Simulation summary

crystal & space group & system & method & remark & result & observed \\
\hline
cubic GaN:Mg containing 20% cubic AlN (dopant concentration 10^18.5 cm⁻³, growth temperature 1200 °C, anion share 1, hydrogen pressure during growth 10^−2 bar, annealing temperature 600 °C) & - & - & our DFT code (r2SCAN) & hydrogen from H2 or its compound with the anion, whichever gives it the lower chemical potential & E$_{F}$ at 300 K 0.130 eV & - \\
cubic antiperovskite Na$_{3}$OI & - & - & r2SCAN+rVV10 & - & magnetic moment 0.00 μB/atom & - \\
CuAlO$_{2}$:Mg ([Mg] = 10^17.1 cm⁻³, growth temperature 1100 °C, anion share 0.62, Cu share 1) & - & - & VASP (PBEsol) & - & log₁₀ of the charge carried by compensating defects in e per cm³ 15.52; dopant supersaturation -1.80 eV & - \\
defect chalcopyrite CdAl2Se4 & I-4 & neutral Cd vacancy & r2SCAN+rVV10 & - & net magnetic moment of the vacancy supercell relative to the pristine supercell 2 μ_B & - \\
Zr2N2ClF & P-3m1 & - & HSE06+D3 & - & calculated bandgap 2.99 eV & - \\
cristobalite-type PON & No. 24 & (010) slab & r²SCAN & - & surface energy per unit area 1.26 J/m² & - \\
BAs with Be impurities at 10^19.2 cm⁻³, grown at 900 °C under conditions corresponding to 0.8 on a scale from anion-poor (0) to anion-rich (1) & - & - & HSE06 (33% exact exchange in cubic BN) defect energies in mass action & - & base-10 logarithm of the hole concentration per cm³ 19.20; log10 of the solid solubility limit in atoms/cm³ 18.99; dopant supersaturation 0.0983 eV & - \\
h-BN & P63/mmc & - & HSE06+D3 & - & calculated bandgap 5.56 eV & band gap = 6.1 eV (h-BN) \\
RbAl(HPO$_{3}$)$_{2}$ & No. 164 & - & r²SCAN & - & self-trapping energy E$_{ST}$ of a hole 0.39 eV; energy of the self-trapped hole level above the valence band maximum 1.56 eV & - \\
LaScSb & No. 139 & face: (0 0 1) & a learned potential, on slabs that it relaxed and DFT didn't & - & area-weighted surface energy of the Wulff shape (MLIP-relaxed slabs, no DFT relaxation) 1.09 J/m²; surface area share of the dominant form in the equilibrium morphology (slabs relaxed by ML potential, not DFT) 34 %; equilibrium crystal shape (ECS) flatness (slabs relaxed by ML potential, not DFT) 1.24; elongation of the equilibrium crystal shape from slabs relaxed with a machine-learned potential rather than DFT 1; equilibrium morphology sphericity (slabs optimised by ML potential, not by DFT) 0.94; Wulff area fraction of {001} from slabs relaxed with a machine-learned potential and not with DFT 24 % & - \\
C14 HfOs$_{2}$ & - & - & r²SCAN & - & density ρ 18.74 g cm⁻³; energy relative to competing phases 87 meV per atom; atomization energy per atom 7.96 eV/atom; electronic DOS g(E$_{F}$) 0.85 per eV per atom & - \\
neutral SV defect in 3C-SiC strained by (−1.4%, +0.4%, +1%) & - & - & r2SCAN energies of spin-polarised determinants & - & E$_{singlet}$ − E$_{triplet}$ 0.12 eV & - \\
Pt$_{3}$Au/Ir(111) under +2% strain at 120 °C & - & - & RPBE adsorption energies and vibrations in a desorption rate by detailed balance & - & T$_{desorption}$ 317 K & - \\
Li$_{3}$AgO$_{2}$ & No. 45 & - & r²SCAN & - & formation energy per atom -1.49 eV/atom & - \\
γ-BiB$_{3}$O$_{6}$ & - & - & r²SCAN & - & density ρ 6.17 g cm⁻³; energy relative to competing phases -14 meV per atom; atomization energy per atom 6.09 eV/atom & BiB3O6 (α, C2): density = 5.033 g/cm³ (single crystal) \\
Si–CH$_{2}$–Si(NH) dimer functionalized with HO– (left) and –NH$_{2}$ (right) at −1% applied strain & - & - & VASP (PBE, half hole) & - & ΔBE(O 1s) -0.76 eV; ΔBE(N 1s) 0.44 eV; ΔBE(Si 2p, left atom) 1.20 eV; Si 2p CLS (right atom) 1.26 eV & - \\
RbAcTe2 & R-3m & - & HSE06 & - & calculated smallest direct gap 2.96 eV & - \\
GaAs, doped with 10^18.42 cm⁻³ Be, grown at 550 °C with anion share 0.52 and 10^−1 bar of hydrogen, annealed at 550 °C & - & - & HSE (33% exact exchange) defect energies in mass action & - & base-10 logarithm of the hole concentration per cm³ 18.42; dopant supersaturation -0.348 eV & - \\
Ba3Mg4Si4 & I4/mmm & - & PBE & - & calculated bandgap 0.00 eV & - \\
TaReO6 & P21 & - & r²SCAN & - & density ρ 7.15 g cm⁻³; energy relative to competing phases 6 meV per atom; atomization energy per atom 6.34 eV/atom & - \\
ZrNF & Fdd2 & - & r²SCAN & - & rigidity modulus 76.7 GPa; elastic modulus 199 GPa & - \\
GaP–GaAs alloy (20% GaAs) doped with Hg to 10^16.5 cm⁻³, grown at 725 °C, anion share 0.5 and a hydrogen partial pressure of 10^−1.5 bar, with a post-growth anneal at 375 °C & - & - & VASP (PBEsol with hybrid band edges) & - & base-10 logarithm of the hole concentration per cm³ 16.46; log₁₀ of the charge carried by compensating defects in e per cm³ 12.24; dopant supersaturation -0.0313 eV & - \\
LaSi$_{2}$P$_{2}$N$_{7}$ & No. 31 & - & HSE06 & - & calculated smallest direct gap 5.16 eV & - \\
Si: silicon with 1 B and 2 Sb added, and 2 Si removed, structure 91623d & - & - & our DFT code (PBEsol) & - & ΔE vs. initial structure -0.08 eV & - \\
BaIn$_{2}$O$_{4}$ & No. 62 & - & r²SCAN & - & high-frequency dielectric constant ε$_{∞}$ (r2SCAN) 4.42 & - \\
beta-SnF2 & P212121 & - & r²SCAN & - & formation energy per atom -2.40 eV/atom & SnF2 (monoclinic, C2/c): formation enthalpy = -649 kJ/mol \\
KHgF3 & Pnma & element: F, temperature: 800, vacancies: 0 & PET-MAD corrected by r2SCAN, by classical dynamics & - & E$_{a}$ for F diffusion (perfect lattice, DFT-corrected MLIP-MD) 1.01 eV & - \\
CsAlH$_{4}$ & No. 141 & - & HSE06 & - & calculated bandgap 5.40 eV & - \\
Pd3Rh/Pt/Ir(111) at +1.4% strain, 50 °C & - & - & our DFT code (PBE) & - & d-band centre (ε$_{d}$) -2.05 eV; min. ΔE$_{ex}$ with the 2nd layer -0.50 eV; E$_{ad}$ of CO -2.10 eV; adsorbate–substrate stretch frequency of on-top CO 512 1/cm; atop CO C-O stretch 2019 1/cm & - \\
LaRh & No. 221 & (211) slab & r2SCAN+rVV10 & - & surface energy per unit area 1.04 J/m² & - \\
SrPd$_{5}$ & No. 191 & - & r²SCAN & - & magnetic moment 0.00 μB/atom & - \\
YHgP$_{3}$O$_{9}$ & No. 188 & - & r²SCAN & - & self-trapping energy E$_{ST}$ of a hole 0.83 eV; energy of the self-trapped hole level above the valence band maximum 2.24 eV & - \\